Relaxed structures from a DFT study of Ge on In's site at the P core of the Lomer edge dislocation in InP (F-43m)

They can include metastable forms and reference structures, such as a clean host or a free molecule. Learned potentials proposed many of the starting structures, and made any amorphous part.

The defect in the dipole's cell (GeIn279P280, charge +1), relaxed in r2SCAN:
560
Lattice="20.6708 -20.9767 -2.0937 20.6722 20.9767 2.0832 0 0 16.707" pbc="T T T"
In 20.704 -18.764 -0.006
P 22.86 -17.262 -0.006
P 18.73 -17.211 -0.006
In 21.262 -12.774 -0.006
In 25.394 -12.804 -0.007
In 17.21 -12.646 -0.004
In 13.137 -12.446 -0.004
P 23.346 -11.262 -0.006
P 27.552 -11.348 -0.007
P 19.284 -11.201 -0.005
P 11.028 -11.092 -0.003
P 15.235 -11.096 -0.004
In 8.956 -6.916 -0.002
In 13.1 -6.91 -0.002
In 17.191 -6.827 -0.003
In 21.2 -6.738 -0.005
In 25.355 -6.735 -0.006
In 29.581 -6.651 -0.007
In 33.801 -6.651 -0.008
P 11.025 -5.535 -0.003
P 6.933 -5.439 -0.002
P 15.116 -5.424 -0.001
P 19.127 -5.22 -0.003
P 23.236 -5.221 -0.005
P 27.414 -5.173 -0.006
P 35.97 -5.177 -0.009
P 31.692 -5.059 -0.007
In 9.645 -1.238 -0.003
In 12.385 -1.228 -0.003
In 5.723 -0.854 -0.002
In 1.568 -0.771 -0.001
In 16.321 -0.829 -0.009
In 20.474 -0.756 -0.008
In 24.683 -0.731 -0.008
In 34.425 -0.651 -0.009
In 38.702 -0.737 -0.01
In 28.964 -0.644 -0.009
P 20.231 -20.21 2.083
In 23.123 -15.786 2.082
In 19.004 -15.743 2.083
P 21.111 -14.25 2.083
P 25.28 -14.313 2.081
P 17.119 -14.081 2.084
In 19.297 -9.754 2.084
In 23.362 -9.759 2.082
In 27.546 -9.798 2.081
In 11.029 -9.687 2.085
In 15.222 -9.691 2.084
P 8.926 -8.323 2.086
P 13.127 -8.319 2.085
P 17.275 -8.25 2.084
P 25.451 -8.255 2.081
P 21.314 -8.217 2.083
P 29.62 -8.206 2.081
In 11.023 -4.13 2.088
In 7.058 -4.029 2.093
In 14.986 -4.002 2.086
In 18.897 -3.753 2.083
In 23.014 -3.733 2.082
In 27.26 -3.66 2.081
In 36.13 -3.669 2.084
In 31.695 -3.508 2.082
P 9.066 -2.587 2.089
P 12.97 -2.575 2.086
P 5.255 -2.287 2.089
P 16.794 -2.257 2.084
P 20.882 -2.206 2.083
P 25.044 -2.199 2.082
P 38.341 -2.209 2.08
P 29.36 -2.111 2.081
P 34.028 -2.12 2.082
In 8.499 2.002 2.085
In 13.53 2.008 2.084
In 4.21 2.178 2.087
In 17.83 2.193 2.083
In 22.009 2.221 2.083
In 26.098 2.257 2.082
In 37.286 2.251 2.078
In 29.919 2.758 2.08
In 33.471 2.756 2.08
P 11.018 3.206 2.085
P 6.458 3.608 2.086
P 15.579 3.612 2.084
P 19.855 3.732 2.083
P 23.979 3.779 2.082
P 27.811 4.071 2.081
P 35.577 4.07 2.079
P 31.695 4.471 2.08
In 8.939 8.008 2.086
In 13.091 8.008 2.085
In 17.309 8.176 2.084
In 21.452 8.204 2.083
In 25.516 8.333 2.081
In 29.594 8.532 2.081
P 11.018 9.606 2.086
P 15.154 9.628 2.085
P 19.365 9.709 2.084
P 23.434 9.768 2.082
P 27.49 9.878 2.081
In 25.528 14.143 2.082
In 17.356 14.243 2.084
In 21.514 14.24 2.083
P 19.476 15.75 2.084
P 23.59 15.745 2.083
In 20.704 -18.762 4.171
P 22.86 -17.26 4.171
P 18.729 -17.21 4.172
In 21.262 -12.774 4.171
In 25.395 -12.805 4.17
In 17.209 -12.646 4.172
In 13.136 -12.446 4.173
P 23.347 -11.262 4.17
P 27.553 -11.348 4.169
P 19.284 -11.201 4.172
P 11.026 -11.092 4.174
P 15.235 -11.096 4.173
In 8.95 -6.92 4.177
In 13.097 -6.912 4.173
In 17.19 -6.828 4.172
In 21.2 -6.738 4.17
In 25.357 -6.735 4.17
In 29.584 -6.652 4.169
In 33.808 -6.655 4.17
P 6.92 -5.453 4.183
P 11.021 -5.538 4.176
P 15.114 -5.426 4.171
P 19.127 -5.221 4.17
P 23.237 -5.221 4.169
P 27.416 -5.175 4.169
P 35.982 -5.189 4.175
P 31.697 -5.062 4.169
In 9.649 -1.231 4.174
In 12.389 -1.225 4.175
In 1.568 -0.766 4.175
In 5.723 -0.85 4.175
In 16.323 -0.828 4.177
In 20.475 -0.756 4.174
In 24.684 -0.73 4.172
In 38.703 -0.734 4.167
In 28.964 -0.643 4.171
In 34.424 -0.647 4.169
P 7.934 0.612 4.175
P 14.104 0.621 4.173
P 3.753 0.733 4.176
P 18.297 0.763 4.181
P 22.484 0.783 4.175
P 26.69 0.842 4.176
P 36.689 0.829 4.167
P 30.576 1.377 4.169
P 32.81 1.375 4.17
In 11.015 4.801 4.173
In 6.651 5.101 4.175
In 15.38 5.102 4.171
In 19.585 5.202 4.175
In 23.709 5.241 4.175
In 27.704 5.508 4.166
In 35.693 5.506 4.168
In 31.699 5.826 4.168
P 8.917 6.442 4.174
P 13.118 6.442 4.173
P 17.427 6.665 4.169
P 21.6 6.737 4.199
P 25.601 6.893 4.165
P 29.594 7.137 4.168
P 33.802 7.137 4.168
In 11.018 11.168 4.174
In 15.16 11.179 4.171
In 19.348 11.223 4.162
In 23.419 11.226 4.161
In 27.505 11.286 4.167
P 17.26 12.718 4.173
P 25.445 12.717 4.171
P 13.091 12.77 4.174
P 21.4 12.755 4.17
In 19.7 17.237 4.173
In 23.82 17.209 4.172
P 21.835 18.751 4.173
In 25.522 8.332 6.244
P 20.231 -20.209 6.26
In 23.124 -15.785 6.259
In 19.003 -15.742 6.26
P 25.281 -14.312 6.259
P 21.111 -14.25 6.26
P 17.117 -14.08 6.261
In 19.296 -9.753 6.26
In 23.364 -9.759 6.258
In 27.551 -9.798 6.258
In 11.024 -9.69 6.263
In 15.219 -9.691 6.261
P 8.918 -8.328 6.265
P 13.122 -8.321 6.262
P 17.272 -8.25 6.26
P 25.454 -8.256 6.258
P 21.314 -8.217 6.259
P 29.627 -8.208 6.257
In 11.022 -4.128 6.262
In 7.061 -4.023 6.263
In 14.982 -4.01 6.261
In 18.897 -3.761 6.259
In 23.015 -3.738 6.259
In 27.264 -3.664 6.257
In 36.131 -3.666 6.257
In 31.699 -3.511 6.257
P 9.068 -2.583 6.262
P 12.971 -2.576 6.263
P 5.256 -2.284 6.264
P 16.791 -2.27 6.259
P 20.882 -2.215 6.258
P 25.047 -2.206 6.257
P 38.342 -2.207 6.256
P 29.365 -2.116 6.257
P 34.029 -2.119 6.257
In 8.501 2.004 6.263
In 13.534 2.007 6.261
In 4.211 2.18 6.264
In 17.844 2.207 6.273
In 22.011 2.221 6.267
In 26.092 2.266 6.268
In 37.285 2.253 6.255
In 29.917 2.757 6.257
In 33.469 2.76 6.258
P 11.021 3.207 6.262
P 6.459 3.61 6.264
P 15.585 3.613 6.26
P 19.874 3.76 6.286
P 23.965 3.8 6.282
P 27.809 4.074 6.255
P 35.576 4.072 6.257
P 31.69 4.473 6.259
In 8.94 8.008 6.262
In 13.092 8.007 6.26
In 17.302 8.171 6.252
In 21.444 8.235 6.282
In 29.593 8.531 6.254
P 11.02 9.606 6.262
P 15.155 9.628 6.26
P 19.354 9.713 6.252
P 23.44 9.769 6.25
P 27.49 9.88 6.255
In 25.515 14.123 6.271
In 17.37 14.224 6.271
In 21.516 14.24 6.253
P 19.478 15.747 6.264
P 23.591 15.742 6.263
In 20.703 -18.762 8.349
P 22.86 -17.26 8.348
P 18.729 -17.21 8.348
In 21.262 -12.773 8.348
In 25.399 -12.804 8.347
In 17.204 -12.645 8.349
P 23.349 -11.262 8.347
P 27.562 -11.349 8.346
P 19.281 -11.201 8.349
P 15.225 -11.097 8.349
In 13.096 -6.913 8.35
In 17.189 -6.829 8.349
In 21.2 -6.74 8.347
In 25.358 -6.737 8.346
In 29.586 -6.654 8.345
In 33.81 -6.655 8.345
P 15.113 -5.428 8.349
P 19.127 -5.223 8.347
P 23.238 -5.224 8.347
P 27.418 -5.176 8.345
P 35.98 -5.185 8.345
P 31.699 -5.063 8.345
In 9.648 -1.231 8.35
In 16.317 -0.841 8.347
In 20.474 -0.768 8.348
In 24.688 -0.74 8.347
In 38.703 -0.733 8.344
In 28.972 -0.65 8.345
In 34.424 -0.647 8.345
P 14.104 0.619 8.349
P 18.292 0.743 8.348
P 22.485 0.767 8.346
P 26.697 0.83 8.345
P 36.689 0.829 8.344
P 30.576 1.377 8.346
P 32.81 1.375 8.346
In 15.377 5.095 8.349
In 27.706 5.502 8.344
In 35.691 5.508 8.345
In 31.694 5.829 8.346
P 13.123 6.444 8.35
P 17.426 6.662 8.34
P 25.604 6.9 8.336
P 29.586 7.14 8.346
P 33.798 7.138 8.345
In 19.392 11.193 8.341
In 23.389 11.196 8.338
In 27.498 11.279 8.345
In 19.703 17.241 8.348
In 23.819 17.214 8.347
P 21.835 18.755 8.348
In 13.122 -12.445 8.35
P 11.004 -11.097 8.35
In 8.952 -6.918 8.351
P 11.021 -5.537 8.351
P 6.927 -5.444 8.351
In 12.388 -1.226 8.35
In 1.569 -0.765 8.353
In 5.723 -0.849 8.352
P 7.934 0.613 8.351
P 3.753 0.734 8.353
In 11.017 4.801 8.351
In 6.653 5.102 8.352
In 19.581 5.218 8.388
In 23.716 5.258 8.386
P 8.921 6.443 8.351
In 11.027 11.167 8.351
In 15.175 11.172 8.351
P 17.292 12.686 8.367
P 25.421 12.687 8.366
P 13.105 12.764 8.352
P 21.405 12.76 8.351
P 21.585 6.835 8.488
P 20.231 -20.21 10.437
In 23.123 -15.785 10.436
In 19.003 -15.742 10.437
P 25.281 -14.312 10.435
P 21.111 -14.25 10.436
P 17.117 -14.08 10.438
In 19.296 -9.754 10.437
In 23.364 -9.76 10.435
In 27.551 -9.798 10.434
In 11.023 -9.691 10.438
In 15.219 -9.692 10.437
P 8.918 -8.328 10.437
P 13.121 -8.322 10.437
P 17.272 -8.251 10.437
P 25.454 -8.256 10.435
P 21.314 -8.218 10.436
P 29.627 -8.208 10.434
In 11.022 -4.129 10.439
In 7.061 -4.023 10.439
In 14.981 -4.011 10.438
In 18.895 -3.762 10.436
In 23.015 -3.74 10.435
In 27.265 -3.665 10.434
In 36.131 -3.666 10.432
In 31.7 -3.512 10.433
P 9.068 -2.584 10.438
P 12.97 -2.576 10.439
P 5.255 -2.283 10.44
P 16.79 -2.27 10.437
P 20.881 -2.218 10.436
P 25.048 -2.208 10.435
P 38.342 -2.207 10.432
P 29.367 -2.117 10.434
P 34.029 -2.119 10.432
In 8.5 2.003 10.44
In 13.529 2.004 10.438
In 4.211 2.18 10.442
In 17.822 2.177 10.437
In 22.011 2.199 10.436
In 26.114 2.244 10.435
In 37.285 2.253 10.432
In 29.919 2.758 10.434
In 33.47 2.759 10.434
P 11.02 3.207 10.439
P 6.458 3.61 10.44
P 15.581 3.609 10.438
P 19.856 3.71 10.437
P 23.982 3.76 10.436
P 27.809 4.073 10.435
P 35.576 4.072 10.433
P 31.692 4.474 10.434
In 8.953 8.008 10.44
In 13.122 8.006 10.439
In 17.355 8.137 10.438
Ge 21.477 8.218 10.436
In 25.49 8.299 10.435
In 29.561 8.531 10.435
P 11.042 9.604 10.439
P 15.21 9.619 10.438
P 19.516 9.606 10.438
P 23.318 9.673 10.436
P 27.443 9.875 10.435
In 25.523 14.138 10.435
In 17.369 14.235 10.438
In 21.519 14.248 10.437
P 23.593 15.749 10.436
P 19.48 15.752 10.437
P 21.585 6.835 12.384
In 20.703 -18.764 12.526
P 22.86 -17.261 12.524
P 18.729 -17.21 12.525
In 21.262 -12.774 12.525
In 25.394 -12.804 12.524
In 17.209 -12.645 12.526
In 13.136 -12.445 12.528
P 23.347 -11.261 12.524
P 27.553 -11.348 12.523
P 19.284 -11.2 12.526
P 11.026 -11.092 12.528
P 15.234 -11.095 12.527
In 8.95 -6.92 12.526
In 13.096 -6.914 12.526
In 17.189 -6.829 12.526
In 21.2 -6.74 12.525
In 25.357 -6.737 12.523
In 29.585 -6.653 12.522
In 33.808 -6.656 12.52
P 6.92 -5.453 12.52
P 11.02 -5.539 12.525
P 15.113 -5.429 12.526
P 19.126 -5.223 12.526
P 23.237 -5.224 12.524
P 27.417 -5.176 12.523
P 35.982 -5.19 12.515
P 31.698 -5.063 12.521
In 9.648 -1.231 12.527
In 12.387 -1.226 12.527
In 1.568 -0.766 12.531
In 5.723 -0.85 12.529
In 16.316 -0.841 12.527
In 20.474 -0.768 12.525
In 24.688 -0.74 12.524
In 38.703 -0.734 12.52
In 28.972 -0.65 12.523
In 34.424 -0.648 12.521
P 7.933 0.612 12.528
P 14.104 0.619 12.526
P 3.753 0.733 12.53
P 18.292 0.743 12.525
P 22.485 0.767 12.526
P 26.697 0.83 12.526
P 36.689 0.829 12.52
P 30.576 1.376 12.522
P 32.81 1.375 12.521
In 11.017 4.801 12.527
In 6.652 5.102 12.529
In 15.377 5.095 12.527
In 19.581 5.218 12.486
In 23.715 5.258 12.486
In 27.706 5.503 12.525
In 35.691 5.508 12.521
In 31.694 5.829 12.522
P 8.921 6.443 12.528
P 13.123 6.443 12.527
P 17.425 6.662 12.535
P 25.604 6.9 12.533
P 29.587 7.14 12.524
P 33.798 7.138 12.522
In 11.028 11.167 12.527
In 15.175 11.171 12.526
In 19.391 11.193 12.534
In 23.389 11.196 12.533
In 27.498 11.279 12.525
P 17.291 12.686 12.508
P 25.42 12.687 12.504
P 13.105 12.764 12.525
P 21.405 12.76 12.521
In 19.703 17.241 12.526
In 23.819 17.214 12.525
P 21.835 18.755 12.525
P 20.231 -20.213 14.613
In 23.123 -15.786 14.613
In 19.003 -15.743 14.613
P 21.111 -14.25 14.613
P 25.279 -14.313 14.612
P 17.119 -14.081 14.614
In 19.297 -9.753 14.615
In 23.362 -9.759 14.613
In 27.546 -9.798 14.612
In 11.029 -9.686 14.617
In 15.222 -9.69 14.615
P 8.926 -8.323 14.617
P 13.127 -8.317 14.616
P 25.451 -8.254 14.612
P 17.274 -8.249 14.616
P 21.314 -8.216 14.614
P 29.62 -8.206 14.612
In 11.022 -4.13 14.614
In 7.058 -4.029 14.61
In 14.981 -4.011 14.616
In 18.896 -3.761 14.614
In 23.014 -3.739 14.613
In 27.263 -3.663 14.611
In 36.131 -3.67 14.605
In 31.698 -3.511 14.61
P 9.065 -2.588 14.612
P 12.97 -2.577 14.615
P 5.255 -2.287 14.616
P 16.79 -2.27 14.615
P 20.881 -2.215 14.615
P 25.046 -2.206 14.614
P 38.341 -2.209 14.607
P 29.365 -2.116 14.612
P 34.029 -2.121 14.607
In 8.5 2.002 14.617
In 13.533 2.007 14.615
In 4.211 2.178 14.619
In 17.843 2.207 14.6
In 22.011 2.221 14.605
In 26.092 2.266 14.603
In 37.285 2.252 14.609
In 29.917 2.757 14.612
In 33.469 2.758 14.61
P 11.02 3.207 14.616
P 6.458 3.608 14.617
P 15.584 3.613 14.616
P 19.873 3.76 14.587
P 23.965 3.8 14.59
P 27.809 4.074 14.614
P 35.576 4.071 14.609
P 31.691 4.472 14.61
In 8.94 8.008 14.617
In 13.092 8.007 14.617
In 17.302 8.171 14.624
In 21.443 8.235 14.59
In 25.521 8.332 14.626
In 29.593 8.531 14.615
P 11.02 9.606 14.616
P 15.154 9.628 14.617
P 19.354 9.713 14.622
P 23.44 9.768 14.621
P 27.49 9.88 14.615
In 25.514 14.123 14.599
In 17.371 14.224 14.604
In 21.516 14.24 14.62
P 19.478 15.747 14.61
P 23.591 15.742 14.609
P 7.933 0.609 16.705
P 14.101 0.619 16.703
P 3.753 0.73 16.706
P 18.296 0.762 16.693
P 22.483 0.783 16.697
P 26.69 0.841 16.695
P 36.689 0.827 16.697
P 30.577 1.376 16.699
P 32.811 1.372 16.698
In 11.015 4.801 16.704
In 6.65 5.101 16.705
In 15.38 5.102 16.704
In 19.585 5.202 16.699
In 23.709 5.241 16.696
In 27.704 5.508 16.703
In 35.693 5.506 16.698
In 31.699 5.826 16.699
P 8.917 6.442 16.705
P 13.118 6.442 16.704
P 17.427 6.665 16.706
P 21.599 6.737 16.673
P 25.6 6.893 16.705
P 29.593 7.137 16.701
P 33.802 7.137 16.698
In 11.018 11.168 16.705
In 15.16 11.179 16.705
In 19.348 11.223 16.712
In 23.419 11.226 16.71
In 27.505 11.286 16.703
P 17.26 12.718 16.703
P 25.444 12.717 16.7
P 13.091 12.77 16.704
P 21.4 12.755 16.703
In 19.7 17.237 16.701
In 23.819 17.208 16.7
P 21.835 18.75 16.7
